First-principles data

When single Y atom on S-deficient freestanding monolayer 1H-TaS2, one S atom removed from the top surface is calculated with rev-vdW-DF2 (remark: the same calculation in r2SCAN+rVV10 missed its lab check), the binding strength at the deepest site, measured from the isolated atom (positive if bound) is 5.94 eV, the energy at the penetration transition state, referenced to the free atom is -2.56 eV, the most favorable site energy measured from bulk yttrium is -1.71 eV, the energy at the through-sheet saddle point with respect to bulk yttrium is 1.68 eV, the most favorable site energy, adatom on the perfect sheet as reference is 0.72 eV and the energy change from an adatom on the pristine sheet to the transition state for crossing the sheet is 4.11 eV. When one V atom on defect-free freestanding single-layer 1T-HfSe2 is calculated with r2SCAN+rVV10 (remark: this method missed its lab check; may not be converged), the binding strength at the deepest site, measured from the isolated atom (positive if bound) is 3.00 eV, the energy at the penetration transition state, referenced to the free atom is -0.76 eV, the most favorable site energy measured from bulk vanadium is 1.91 eV and the energy at the through-sheet saddle point with respect to bulk vanadium is 4.15 eV. We ran r2SCAN+rVV10 on lone gallium atom on a free-standing one-layer 1H-WS2 membrane with one vacant S column (two S atoms missing) (remark: this method missed its lab check) and found that its binding strength at the deepest site, measured from the isolated atom (positive if bound) is 2.22 eV, its energy at the penetration transition state, referenced to the free atom is 1.38 eV, its most favorable site energy measured from bulk gallium is 0.81 eV, its energy at the through-sheet saddle point with respect to bulk gallium is 4.41 eV, its most favorable site energy, adatom on the perfect sheet as reference is -1.26 eV and its energy change from an adatom on the pristine sheet to the transition state for crossing the sheet is 2.34 eV. When the substitutional Si-P pair (both on Cu sites) in copper (Fm-3m, #225) (108-atom host supercell) is calculated with RPBE on rescaled r2SCAN geometries (remark: the same calculation in r2SCAN missed its lab check on indium's pairs in Cu and Ag; may not be converged with the k-mesh), the binding energy of the lowest-energy configuration found (positive = attractive) is 0.022 eV. We ran r2SCAN+rVV10 on one Na adatom on free-standing monolayer h-BN with a four-atom hole (one N and its three neighbours) whose 6 rim atoms each carry one H (remark: this method missed its lab check) and found that its binding strength at the deepest site, measured from the isolated atom (positive if bound) is 0.19 eV, its energy at the penetration transition state, referenced to the free atom is 1.01 eV, its most favorable site energy measured from bulk sodium is 0.94 eV, its energy at the through-sheet saddle point with respect to bulk sodium is 2.15 eV, its most favorable site energy, adatom on the perfect sheet as reference is -0.05 eV and its energy change from an adatom on the pristine sheet to the transition state for crossing the sheet is 1.15 eV. When the substitutional Ti-Ti pair on Al sites in copper dialuminide (I4/mcm, #140) (θ phase structure, 96-site supercell, 2.72 Å apart, on lattice sites 2.69 Å apart, sharing no host neighbours) is calculated with r2SCAN meta-GGA (remark: not checked against measurements; may not be converged with the k-mesh), the binding energy (positive for attraction) is -0.071 eV. We ran rev-vdW-DF2 on r2SCAN+rVV10 geometries on lone tin atom on a free-standing one-layer 1H-WS2 membrane with one vacant S column (two S atoms missing) (remark: the same calculation in r2SCAN+rVV10 missed its lab check) and found that its binding strength at the deepest site, measured from the isolated atom (positive if bound) is 2.80 eV, its energy at the penetration transition state, referenced to the free atom is 1.80 eV, its most favorable site energy, adatom on the perfect sheet as reference is -1.77 eV and its energy change from an adatom on the pristine sheet to the transition state for crossing the sheet is 2.83 eV. We ran RPBE on r2SCAN+rVV10 geometries on Na adatom on free-standing 1L 1H-MoTe2 with one top-face Te atom exchanged for O (remark: the same calculation in r2SCAN+rVV10 missed its lab check) and found that its binding strength at the deepest site, measured from the isolated atom (positive if bound) is 1.17 eV and its most favorable site energy, adatom on the perfect sheet as reference is -0.64 eV. We ran rev-vdW-DF2 on r2SCAN+rVV10 geometries on one Hf atom on free-standing graphene with a six-atom hole (one ring) whose 6 rim atoms are replaced by O (remark: the same calculation in r2SCAN+rVV10 missed its lab check; a lower state that displaces an atom of the sheet isn't counted) and found that its binding strength at the deepest site, measured from the isolated atom (positive if bound) is 5.19 eV and its most favorable site energy, adatom on the perfect sheet as reference is -3.57 eV. We ran HSE06+rVV10 on r2SCAN+rVV10 geometries on one Ga atom on a free-standing 1H-WSe2 sheet missing one complete WSe_6 trigonal prism (remark: the same calculation in r2SCAN+rVV10 missed its lab check; the empty opening is metastable) and found that its binding strength at the deepest site, measured from the isolated atom (positive if bound) is 5.63 eV and its most favorable site energy, adatom on the perfect sheet as reference is -4.73 eV. We ran RPBE on r2SCAN+rVV10 geometries on one Mn atom on free-standing pristine monolayer 1T-ZrS2 (remark: the same calculation in r2SCAN+rVV10 missed its lab check; may not be converged) and found that its binding strength at the deepest site, measured from the isolated atom (positive if bound) is 2.48 eV and its energy at the penetration transition state, referenced to the free atom is 0.04 eV. We ran rev-vdW-DF2 on r2SCAN+rVV10 geometries on one Hf atom on a free-standing 1H-WS2 sheet missing one complete WS_6 trigonal prism (remark: the same calculation in r2SCAN+rVV10 missed its lab check; the empty opening is metastable) and found that its binding strength at the deepest site, measured from the isolated atom (positive if bound) is 9.27 eV, its energy at the penetration transition state, referenced to the free atom is -9.08 eV, its most favorable site energy, adatom on the perfect sheet as reference is -7.25 eV and its energy change from an adatom on the pristine sheet to the transition state for crossing the sheet is -7.06 eV. We ran r2SCAN+rVV10 on single Cs atom on freestanding monolayer h-BN with one N vacancy (remark: this method missed its lab check) and found that its binding strength at the deepest site, measured from the isolated atom (positive if bound) is 1.42 eV, its energy at the penetration transition state, referenced to the free atom is 8.61 eV, its most favorable site energy measured from bulk cesium is -0.64 eV, its energy at the through-sheet saddle point with respect to bulk cesium is 9.39 eV, its most favorable site energy, adatom on the perfect sheet as reference is -1.14 eV and its energy change from an adatom on the pristine sheet to the transition state for crossing the sheet is 8.89 eV. When isolated lead atom on a free-standing hexagonal BN monolayer with a divacancy is calculated with RPBE on r2SCAN+rVV10 geometries (remark: the same calculation in r2SCAN+rVV10 missed its lab check), the binding strength at the deepest site, measured from the isolated atom (positive if bound) is 5.32 eV, the energy at the penetration transition state, referenced to the free atom is -2.58 eV, the most favorable site energy, adatom on the perfect sheet as reference is -5.31 eV and the energy change from an adatom on the pristine sheet to the transition state for crossing the sheet is -2.56 eV. When one Ir atom on free-standing monolayer 1T-HfS2 with two S vacancies, one in each face and as close as they can be is calculated with r2SCAN+rVV10 (remark: this method missed its lab check), the binding strength at the deepest site, measured from the isolated atom (positive if bound) is 8.42 eV, the energy at the penetration transition state, referenced to the free atom is -5.99 eV, the most favorable site energy measured from bulk iridium is -0.84 eV, the energy at the through-sheet saddle point with respect to bulk iridium is 1.59 eV, the most favorable site energy, adatom on the perfect sheet as reference is -3.57 eV and the energy change from an adatom on the pristine sheet to the transition state for crossing the sheet is -1.13 eV. When the N–N interstitial–interstitial complex in elemental ruthenium (P6_3/mmc, #194) (pair at 4.31 Å in a cell of 96 lattice sites, no bridging host atoms, 6 Ru in the first shell of each N) is calculated with r2SCAN meta-GGA (remark: not checked against measurements; may not be converged with the k-mesh), the binding energy (positive for attraction) is 0.007 eV. When the substitutional-interstitial Al-H pair (Al on the Ir site) in iridium (Fm-3m, #225) (cell with 108 lattice sites, defect–defect distance 3.31 Å, 3 bridging host atoms, H 6-fold coordinated to Ir) is calculated with PBEsol on rescaled r2SCAN geometries (remark: not checked against measurements), the binding energy (positive for attraction) is 0.061 eV. When one Na atom on free-standing single-layer 1H-MoS2 with a lone substitutional Nb on one Mo position is calculated with HSE06+rVV10 on r2SCAN+rVV10 geometries (remark: the same calculation in r2SCAN+rVV10 missed its lab check), the binding strength at the deepest site, measured from the isolated atom (positive if bound) is 3.43 eV, the energy at the penetration transition state, referenced to the free atom is 5.78 eV, the most favorable site energy, adatom on the perfect sheet as reference is -1.96 eV and the energy change from an adatom on the pristine sheet to the transition state for crossing the sheet is 7.25 eV. We ran HSE06+rVV10 on r2SCAN+rVV10 geometries on one Ca atom on suspended graphene with a hexa-vacancy comprising one hexagonal ring (remark: the same calculation in r2SCAN+rVV10 missed its lab check) and found that its binding strength at the deepest site, measured from the isolated atom (positive if bound) is 6.49 eV and its most favorable site energy, adatom on the perfect sheet as reference is -5.59 eV. When one Cd atom on suspended graphene with a hexa-vacancy comprising one hexagonal ring is calculated with RPBE on r2SCAN+rVV10 geometries (remark: the same calculation in r2SCAN+rVV10 missed its lab check), the binding strength at the deepest site, measured from the isolated atom (positive if bound) is 2.85 eV and the most favorable site energy, adatom on the perfect sheet as reference is -2.96 eV. We ran rev-vdW-DF2 on r2SCAN+rVV10 geometries on one Br atom on free-standing monolayer h-BN with a four-atom hole (one N and its three neighbours) whose 6 rim atoms are replaced by O (remark: barely checked against measurements; a site away from the opening is lower) and found that its energy released on binding the free atom at its most stable site is 0.34 eV, its energy relative to ½ Br2 (at its deepest site) is 0.89 eV and its energy relative to an adatom on the pristine sheet (at its deepest site) is 0.24 eV. We ran r2SCAN+rVV10 on one Zn atom on free-standing pristine monolayer 1T-ZrS2 (remark: this method missed its lab check; may not be converged) and found that its binding strength at the deepest site, measured from the isolated atom (positive if bound) is 0.33 eV, its energy at the penetration transition state, referenced to the free atom is 2.42 eV, its most favorable site energy measured from bulk zinc is 1.36 eV and its energy at the through-sheet saddle point with respect to bulk zinc is 4.10 eV. We ran HSE06+rVV10 on r2SCAN+rVV10 geometries on one Co atom on free-standing pristine monolayer h-BN (remark: the same calculation in r2SCAN+rVV10 missed its lab check) and found that its binding strength at the deepest site, measured from the isolated atom (positive if bound) is 0.26 eV and its energy at the penetration transition state, referenced to the free atom is 5.95 eV. We ran r2SCAN+rVV10 on one In atom on free-standing graphene with a six-atom hole (one ring) whose 6 rim atoms are replaced by O (remark: this method missed its lab check) and found that its binding strength at the deepest site, measured from the isolated atom (positive if bound) is 1.21 eV, its energy at the penetration transition state, referenced to the free atom is -1.20 eV, its most favorable site energy measured from bulk indium is 1.44 eV, its energy at the through-sheet saddle point with respect to bulk indium is 1.44 eV, its most favorable site energy, adatom on the perfect sheet as reference is -0.27 eV and its energy change from an adatom on the pristine sheet to the transition state for crossing the sheet is -0.26 eV.